crystal; case; functional; remark; result
bare Cu(111); "reaction C2H5S2* → C2H5S* + S* at a full inhibitor layer of 1,2-ethanedithiol (bound by ethanedithiol → C2H5S2* + ½ H2; 6.1 per nm²), 1.48 nm² cell"; transition-state theory on rev-vdW-DF2//r2SCAN+rVV10; "r2SCAN+rVV10 missed its lab check on layers' densities and losses; a surface atom is also pulled from its site; with estimated vibrations"; log10(kf/s⁻¹) at 250 °C 3.1
a-HfO2 slab with 6.7 surface OH per nm²; "reaction C2H5S2* → C2H4S + S* + H* at a full inhibitor layer of 1,2-ethanedithiol (bound by ethanedithiol + OH* → C2H5S2* + H2O; 3.3 per nm²), 1.19 nm² cell"; transition-state theory on rev-vdW-DF2//r2SCAN+rVV10; "r2SCAN+rVV10 missed its lab check on layers' densities and losses; one patch of a glass that a learned potential made; with estimated vibrations"; log10(kf/s⁻¹) at 250 °C -6.6
clean c-TaN(100), distorted; "reaction C2H3O2* → C2H3O* + O* at a full inhibitor layer of acetic acid (bound by AcOH → C2H3O2* + ½ H2; 5.2 per nm²), 1.54 nm² cell"; transition-state theory on rev-vdW-DF2//r2SCAN+rVV10; "r2SCAN+rVV10 missed its lab check on layers' densities and losses; a structure isn't fully relaxed; the ideal slab's distortion is peculiar to this cell; with estimated vibrations"; log10(kf/s⁻¹) at 250 °C -6.5
bare Ru(0001) surface; "reaction C3H7ClSi* → C3H7* + ClSi* at a full inhibitor layer of trichloro(propyl)silane (bound by Si(nPr)Cl3 → SiC3H7Cl* + 2 Cl*; 1.3 per nm²), 1.57 nm² cell"; transition-state theory on r2SCAN+rVV10; "this method missed its lab check on layers' densities and losses; a higher saddle may lie on the way; an unconfirmed saddle; with estimated vibrations"; "log10(kf/s⁻¹) at 250 °C 5.7; log10 of the forward turnover frequency in s⁻¹ at 250 °C, neglecting the reverse reaction 5.7"
clean (100) surface of TiN; "reaction PC4H10O3* → C4H8 + PH2O3* at a full inhibitor layer of butylphosphonic acid (bound by BuPO3H2 → PC4H10O3* + ½ H2; 5.6 per nm²), 1.78 nm² cell"; transition-state theory on rev-vdW-DF2//r2SCAN+rVV10; "r2SCAN+rVV10 missed its lab check on layers' densities and losses; other bonds change too; the saddle may be that of another motion; with estimated vibrations"; log10(kf/s⁻¹) at 250 °C -26.7